Simulation summary

According to RPBE//rev-vdW-DF2, RuOF4* → RuOF3* + F* on Ru(0001) already carrying 23.6 × 10¹⁴ B adatoms/cm² (cell cross-section 1.02 nm^2) (remark: the layer has a lower arrangement that the search missed; the search may have missed a lower arrangement of the layer; it binds differently on the clean surface) has a transition-state destabilization relative to the clean surface, both energies referenced to the gas (positive = less stable) of -0.48 eV.